PET-OMAD-S (machine-learned potential) gives In3GaAs2Sb2 in P-4m2 (+1.5% biaxial strain in the (001) plane, other dimensions held) an E_strain of 4.337 meV atom⁻¹ and a mean in-plane normal stress in the tension-positive convention of 1.496 GPa.
PBEsol predicts that PbSnSSe in R3m ((0001)-plane biaxial strain: -0.8%) has an E_strain of 0.911 meV atom⁻¹ and a mean in-plane normal stress in the tension-positive convention of -0.647 GPa.
PET-OMat-S (machine-learned potential) predicts that Ti4N4SO in Cm (+2.25% shear strain between [001] and [010]) has an E_strain of 0.495 meV atom⁻¹ and a σ_shear of 0.421 GPa.
PET-OMAD-S (machine-learned potential) predicts that C54 TiGe2 in Fddd (+1.5% shear strain between [001] and [010]) has an E_strain of 0.669 meV atom⁻¹ and a σ_shear of 0.962 GPa.
PET-OMat-S (machine-learned potential) predicts that zinc-blende CdS in F-43m (-3% biaxial strain in the (001) plane) has an E_strain of 7.638 meV atom⁻¹ and a mean in-plane normal stress in the tension-positive convention of -1.571 GPa.
MACE-MPA-0 (machine-learned potential) predicts that Pt2Mo-type VNi2 in Immm (-3% uniaxial strain along [010]) has an E_strain of 3.296 meV atom⁻¹ and a stress along the uniaxial loading direction (positive for tension) of -2.769 GPa.
GFN1-xTB (tight binding) gives Ga3AlN4 in P3m1 ((0001)-plane biaxial strain: +1%) an E_strain of 1.667 meV atom⁻¹ and a mean in-plane normal stress in the tension-positive convention of 2.053 GPa.
PBE+D3(BJ) gives CuC5N3H4S in P21 (+1% biaxial strain parallel to (001), zero out-of-plane strain) an E_strain of 0.137 meV atom⁻¹ and a mean in-plane normal stress in the tension-positive convention of 0.516 GPa.